Calculated properties

| formula | space group | system | functional | result |
|---|---|---|---|---|
| FrAsH | C2/m | (010) surface, 5.7 Å film | HSE06 | conduction band minimum below the vacuum level 0.91 eV |
| tetragonal Pt2PdAu9 | P4/mmm, no. 123 | neutral Au vacancy (site 1 of 4), 24 atoms/cell | r2SCAN | mean outward displacement of first-shell atoms from the defect site -0.043 angstrom; largest displacement magnitude among host-lattice atoms 0.068 angstrom |